Calculated properties

When MnRhTiSe4 [Cm] is calculated with r2SCAN meta-GGA, the net magnetization is 0.58 μB per atom.
When RbK₃Np₂Te₆ [C2/m, No. 12] is calculated with r2SCAN+rVV10, the net magnetization is 0.00 μB per atom.
We ran r2SCAN meta-GGA on Fe2Pd3 [I4/mmm] and found that its net magnetization is 1.46 μB per atom.
When Fe(SeO4)Cl [P4/nmm] is calculated with r2SCAN+U, the net magnetization is 0.00 μB per atom.